{"formula": "amorphous multicomponent oxide with In, Ga and Zn cations in a mole ratio of 3:1:1", "case": "O atom (bonded to 2 In and 1 Zn; 2.11 Å from the defect) at interstitial H (charge -1; as a hydroxyl; nearest metals In at 2.5 Å, Zn at 2.7 Å, In at 2.7 Å, In at 2.8 Å and In at 3.1 Å)", "xc": "DFT-r2SCAN", "remark": "not checked against measurements; a learned potential made the glass; it may ionize in a larger cell; metals trap two of the electrons, and in HSE06 such forms are almost never as stable as charge +1; includes a lasting rearrangement of the glass; without the cell's charged background, about 0.2 eV higher per unit of positive charge; with the core hole its sign may differ", "initial-state O 1s core-level shift (CLS) from the mean O binding energy in the defect-free film [eV]": -0.28, "O 1s BE shift (initial state only, same atom, defective minus pristine) [eV]": 0.02}
{"formula": "InGaZnO4 (amorphous, low density, 5.53 g/cm³)", "case": "O atom (bonded to 1 In, 1 Ga and 2 Zn; 2.47 Å from the defect) at an O vacancy holding two H (charge 0; as two H on metals; the missing O was bonded to 4 In; nearest metals In at 2.1 Å, In at 2.3 Å, In at 2.3 Å, In at 2.5 Å and Zn at 3.5 Å)", "xc": "DFT-r2SCAN", "remark": "not checked against measurements; a learned potential made the glass; the structure isn't a minimum in HSE06; with the core hole its sign may differ", "initial-state O 1s core-level shift (CLS) from the mean O binding energy in the defect-free film [eV]": 0.33, "O 1s BE shift (initial state only, same atom, defective minus pristine) [eV]": -0.07}
{"formula": "amorphous In-Zn-O with In:Zn = 1:5", "case": "O atom (bonded to 2 In and 1 Zn; 3.31 Å from the defect) at an O vacancy holding one H (charge +1; as H on metal; the missing O was bonded to 3 In; nearest metals In at 2.1 Å, In at 2.2 Å, In at 2.9 Å, In at 3.5 Å and Zn at 3.6 Å)", "xc": "DFT-r2SCAN", "remark": "not checked against measurements; a learned potential made the glass; without the cell's charged background, about 0.2 eV higher per unit of positive charge; with the core hole its sign may differ", "initial-state O 1s core-level shift (CLS) from the mean O binding energy in the defect-free film [eV]": -0.13, "O 1s BE shift (initial state only, same atom, defective minus pristine) [eV]": 0.24}
{"formula": "amorphous In-Ga-O with In:Ga = 3:1", "case": "O atom (bonded to 3 In; to 4 In without the defect; 3.39 Å from the defect) at an O vacancy holding one H (charge -1; as H on metal; the missing O was bonded to 3 In and 1 Ga; nearest metals In at 2.1 Å, Ga at 2.2 Å, In at 2.5 Å, In at 2.7 Å and In at 3.7 Å)", "xc": "DFT-r2SCAN", "remark": "not checked against measurements; a learned potential made the glass; it may ionize in a larger cell; metals trap two of the electrons, and in HSE06 such forms are almost never as stable as charge +1; without the cell's charged background, about 0.2 eV higher per unit of positive charge; with the core hole its sign may differ", "initial-state O 1s core-level shift (CLS) from the mean O binding energy in the defect-free film [eV]": -0.05, "O 1s BE shift (initial state only, same atom, defective minus pristine) [eV]": 0.00}
{"formula": "amorphous In-Ga-Zn oxide (In:Ga:Zn = 4:2:3)", "case": "O atom (neighbours Ga at 1.86 Å (which has 4 O), Zn at 1.92 Å (4 O), Zn at 2.05 Å (5 O); 2.64 Å from the defect) at an O vacancy holding one H (charge -1; as H on metal; the missing O was bonded to 1 In, 1 Ga and 1 Zn; nearest metals Zn at 1.8 Å, In at 1.8 Å, In at 2.8 Å, In at 2.9 Å and Ga at 3.1 Å)", "xc": "DFT-r2SCAN", "remark": "not checked against measurements; a learned potential made the glass; metals trap two of the electrons, and in HSE06 such forms are almost never as stable as charge +1; without the cell's charged background, about 0.2 eV higher per unit of positive charge; with the core hole its sign may differ", "initial-state O 1s core-level shift (CLS) from the mean O binding energy in the defect-free film [eV]": -0.42, "O 1s BE shift (initial state only, same atom, defective minus pristine) [eV]": -0.66}
{"formula": "amorphous multicomponent oxide with In, Ga and Zn cations in a mole ratio of 2:2:1", "case": "O atom (bonded to 2 In and 1 Ga; 3.38 Å from the defect) at interstitial H (charge -1; as H on metal; nearest metals In at 1.8 Å, Ga at 2.7 Å, In at 2.9 Å, Ga at 3.3 Å and Ga at 3.7 Å)", "xc": "DFT-r2SCAN", "remark": "not checked against measurements; a learned potential made the glass; usually not the lowest form at this charge; includes a lasting rearrangement of the glass; without the cell's charged background, about 0.2 eV higher per unit of positive charge; with the core hole its sign may differ", "initial-state O 1s core-level shift (CLS) from the mean O binding energy in the defect-free film [eV]": -0.04, "O 1s BE shift (initial state only, same atom, defective minus pristine) [eV]": 0.04}
{"formula": "am-Ga2O3", "case": "O atom (bonded to 4 Ga; 3.50 Å from the defect) at an O vacancy (charge +2; the missing O was bonded to 3 Ga; nearest metals Ga at 2.2 Å, Ga at 2.3 Å, Ga at 2.7 Å, Ga at 3.3 Å and Ga at 3.8 Å)", "xc": "DFT-r2SCAN", "remark": "not checked against measurements; a learned potential made the glass; without the cell's charged background, about 0.2 eV higher per unit of positive charge; with the core hole its sign may differ", "initial-state O 1s core-level shift (CLS) from the mean O binding energy in the defect-free film [eV]": -0.29, "O 1s BE shift (initial state only, same atom, defective minus pristine) [eV]": 0.14}
{"formula": "amorphous multicomponent oxide with In, Ga and Zn cations in a mole ratio of 1:3:2", "case": "O atom (bonded to 1 In and 2 Ga; to 2 In and 2 Ga without the defect; 2.80 Å from the defect) at interstitial H (charge -1; as H on metal; nearest metals In at 1.7 Å, Zn at 1.9 Å, Ga at 2.3 Å, Ga at 2.9 Å and In at 3.3 Å)", "xc": "DFT-r2SCAN", "remark": "not checked against measurements; a learned potential made the glass; usually not the lowest form at this charge; without the cell's charged background, about 0.2 eV higher per unit of positive charge; with the core hole its sign may differ", "initial-state O 1s core-level shift (CLS) from the mean O binding energy in the defect-free film [eV]": 0.19, "O 1s BE shift (initial state only, same atom, defective minus pristine) [eV]": -0.23}
{"formula": "amorphous multicomponent oxide with In, Ga and Zn cations in a mole ratio of 4:1:1", "case": "O atom (bonded to 2 In, 1 Ga and 1 Zn; 3.22 Å from the defect) at interstitial H (charge -1; as H on metal; nearest metals In at 1.7 Å, In at 2.1 Å, In at 3.1 Å, Ga at 3.2 Å and Ga at 3.4 Å)", "xc": "DFT-r2SCAN", "remark": "not checked against measurements; a learned potential made the glass; usually not the lowest form at this charge; without the cell's charged background, about 0.2 eV higher per unit of positive charge; with the core hole its sign may differ", "initial-state O 1s core-level shift (CLS) from the mean O binding energy in the defect-free film [eV]": -0.04, "O 1s BE shift (initial state only, same atom, defective minus pristine) [eV]": -0.31}
{"formula": "amorphous In-Ga-O with In:Ga = 2:1", "case": "O atom (bonded to 3 In and 1 Ga; 3.63 Å from the defect) at an O vacancy holding two H (charge 0; as two H on metals; the missing O was bonded to 4 In; nearest metals In at 2.1 Å, In at 2.2 Å, In at 2.6 Å, In at 2.6 Å and In at 3.5 Å)", "xc": "DFT-r2SCAN", "remark": "not checked against measurements; a learned potential made the glass; with the core hole its sign may differ", "initial-state O 1s core-level shift (CLS) from the mean O binding energy in the defect-free film [eV]": 0.11, "O 1s BE shift (initial state only, same atom, defective minus pristine) [eV]": 0.03}
{"formula": "amorphous Ga-Zn-O with Ga:Zn = 1:5", "case": "O atom (bonded to 1 Ga and 2 Zn; 2.87 Å from the defect) at an O vacancy (charge 0; the missing O was bonded to 1 Ga and 2 Zn; nearest metals Ga at 1.6 Å, Zn at 1.7 Å, Zn at 2.4 Å, Zn at 2.8 Å and Zn at 2.8 Å)", "xc": "DFT-r2SCAN", "remark": "not checked against measurements; a learned potential made the glass; with the core hole its sign may differ", "initial-state O 1s core-level shift (CLS) from the mean O binding energy in the defect-free film [eV]": -0.57, "O 1s BE shift (initial state only, same atom, defective minus pristine) [eV]": -0.20}
{"formula": "amorphous multicomponent oxide with In, Ga and Zn cations in a mole ratio of 1:3:6", "case": "O atom (bonded to 1 Ga and 2 Zn; 3.16 Å from the defect) at an O vacancy (charge 0; the missing O was bonded to 1 Ga and 3 Zn; nearest metals Zn at 2.1 Å, Zn at 2.1 Å, Zn at 2.5 Å, Ga at 2.6 Å and Ga at 3.1 Å)", "xc": "DFT-r2SCAN", "remark": "not checked against measurements; a learned potential made the glass; with the core hole its sign may differ", "initial-state O 1s core-level shift (CLS) from the mean O binding energy in the defect-free film [eV]": 0.17, "O 1s BE shift (initial state only, same atom, defective minus pristine) [eV]": -0.17}